As_{O} in alpha-beryllia (neutral charge state, 1 unpaired electron, defect concentration 1 × 10²⁰ cm⁻³) was studied in PBEsol (partly with r²SCAN force constants) + T-matrix and Boltzmann transport (remark: the same calculation in r2SCAN missed its lab check; leaves out scattering by the defect's spin or reorientation; from a small supercell, whose images affect the defect strongly; rough, as an atom is too loosely held to be harmonic), where its mean phonon-defect scattering rate from the mass change alone (3 THz) equals 3.6 ns⁻¹, its mean phonon-defect scattering rate from the mass change alone (4 THz) equals 19 ns⁻¹, its mean phonon-defect scattering rate from the mass change alone (6 THz) equals 300 ns⁻¹, its mean phonon-defect scattering rate from the mass change alone (8 THz) equals 130 ns⁻¹, its mean phonon-defect scattering rate from the mass change alone (12 THz) equals 56 ns⁻¹ and its mean phonon-defect scattering rate from the mass change alone (16 THz) equals 77 ns⁻¹.
Within r²SCAN on HSE06 geometries, the Ca_{Hf}–W_{Hf} center in monoclinic hafnium dioxide [P21/c, No. 14] (charge +1, spin 1/2, about C1 symmetry, nucleus: O with 3 Hf at 2.04 to 2.19 Å, 2.8 Å from the atom with the most spin) (remark: this charge is never the stable one; the sign means little, as η is near 1) is found to have a quadrupole coupling eQVzz/h of ¹⁷O of -1.50 MHz.
One He atom in a-Hf2Si2O5N2 (at one cell's bottleneck, in a ring of 2 Hf, 2 Si, 2 N and 2 O atoms, centred 1.84 Å from the nearest atom of the undisturbed glass, closest contact He to O 2.06 Å) was studied in r²SCAN+rVV10 (remark: a learned potential made the glass), where its length of the hop over the barrier equals 4.3 Å, its largest net move of an atom of the glass in the hop over the barrier equals 0.5 Å, its barrier of that single hop from its shallower side (at coarser settings) equals 1.01 eV and its barrier of that single hop from its deeper side (at coarser settings) equals 1.46 eV.
A freestanding 1.91 nm thick membrane with (10-10) surface orientation, made of hexagonal rhenium [P63/mmc, No. 194] (16 atomic layers thick, both Re surface layers 0.80 Å above the subsurface layer as cut, current in the [0001] direction at 300 K) was studied in r2SCAN (remark: not checked against measurements), where its ballistic conductance per width equals 25.8 G₀/nm, its ballistic conductance per cross-sectional area equals 1.04 ×10¹⁵ S/m², its ratio to the bulk's ballistic conductance per area equals 0.691 and its ratio to the bulk's conductivity (at the same constant relaxation time) equals 0.480.
Within PBEsol on HSE06 geometries, interstitial Ta in 4H-SiC [P63mc] (4H polytype, charge +2, spin 1/2, about Cs symmetry, nucleus: Ta with 6 C at 2.03 to 2.50 Å and 5 Si at 2.26 to 2.51 Å, part of the defect and with the most spin) (remark: transition-metal guests' couplings missed their lab check; the orbital term is left out, and may be large; the isotropic part lacks core polarization) is found to have an axial ¹⁸¹Ta hyperfine coupling b (A∥ = a + 2b) of -32.9 MHz.
An In atom (bonded to 5 O; 3.47 Å from the defect) at interstitial H (charge -1; as H on metal; nearest metals Ga at 1.6 Å, In at 2.3 Å, In at 2.9 Å, In at 3.5 Å and In at 3.6 Å) in amorphous InGaO_x (In/Ga = 2/1) was studied in r2SCAN (remark: not checked against measurements; a learned potential made the glass; usually not the lowest form at this charge; includes a lasting rearrangement of the glass; without the cell's charged background, about 0.2 eV higher per unit of positive charge; with the core hole its sign may differ), where its initial-state In 1s binding-energy shift (relative to its element's mean in the defect-free film) equals 0.25 eV and its initial-state In 1s binding-energy shift (relative to the same atom without the defect) equals 0.09 eV.
gaseous InMe(O2CH) (name: (formato)(methyl)indium) was studied in G0W0@ωB97X-D3(BJ)//ωB97X-D3(BJ) (remark: not checked against measurements), where its binding energy of occupied level 1 (counted from the highest, with levels of like energy grouped) equals 8.0 eV, its binding energy of occupied level 2 (counted from the highest, with levels of like energy grouped) equals 10.2 eV, its binding energy of occupied level 3 (counted from the highest, with levels of like energy grouped) equals 10.9 eV, its binding energy of occupied level 4 (counted from the highest, with levels of like energy grouped) equals 11.3 eV, its binding energy of occupied level 5 (counted from the highest, with levels of like energy grouped) equals 13.0 eV and its binding energy of occupied level 6 (counted from the highest, with levels of like energy grouped) equals 13.5 eV.
In–As bond cleavage in InCl2(H2O)-AsH2 (a cluster model of InAs) by H3PO4 in aqueous solution (3 additional explicit H₂O, etchant at 1 mol L⁻¹, path starting with binding of the new group at the metal center) was studied in ωB97M-V/SMD//B3LYP-D4 (remark: this method missed its lab check; the metal has fewer neighbors than in many solids, so may react far more easily than its film; the metal may hold too few waters; ωB97M-V's barriers on metals are below measured ones), where its gas-phase electronic part of the Gibbs energy barrier at 25 °C equals 118.7 kJ/mol, its continuum solvation part of the Gibbs energy barrier at 25 °C equals -46.0 kJ/mol, its zero-point part of the Gibbs energy barrier at 25 °C equals -7.3 kJ/mol, its thermal enthalpy part of the Gibbs energy barrier at 25 °C equals -1.2 kJ/mol and its entropic (-TΔS) part of the Gibbs energy barrier at 25 °C equals 3.9 kJ/mol.